DFT results

As vacancy near the heterointerface of In$_{0.5}$Al$_{0.5}$As grown pseudomorphically on In$_{0.5}$Ga$_{0.5}$As(001), distance into In$_{0.5}$Ga$_{0.5}$As from interface 1: 6.6 Å, first coordination shell of 2 Ga and 2 In by TASK (remark: one site in one model; shallow levels aren't counted) => stable charge state at the VBM of In$_{0.5}$Ga$_{0.5}$As 1 e, favored charge state under n-type-limit conditions, E$_{F}$ = E$_{C}$ of In$_{0.5}$Ga$_{0.5}$As -1 e
H_i near the Al$_{2}$O$_{3}$/In$_{0.5}$Ga$_{0.5}$As(110) interface, 0.2 Å into the amorphous Al2O3 from interface 2, the lower (110) face of In0.5Ga0.5As against Al2O3, bonded to 1 As at charge +1, bonded to 1 Al + 1 Ga at charge -1 by TASK (remark: one site in one model; shallow levels aren't counted; includes a wider rearrangement of the stack) => stable charge state at the VBM of In$_{0.5}$Ga$_{0.5}$As 1 e, favored charge state under n-type-limit conditions, E$_{F}$ = E$_{C}$ of In$_{0.5}$Ga$_{0.5}$As -1 e
near-interface H interstitial at coherently strained In$_{0.5}$Ga$_{0.5}$As on InP(001), 3.1 Å deep on the In$_{0.5}$Ga$_{0.5}$As side of interface 1, q = +1 bonds to 1 As, q = -1 bonds to 1 Ga by TASK (remark: one site in one model; shallow levels aren't counted) => stable charge state at the VBM of In$_{0.5}$Ga$_{0.5}$As 1 e, favored charge state under n-type-limit conditions, E$_{F}$ = E$_{C}$ of In$_{0.5}$Ga$_{0.5}$As -1 e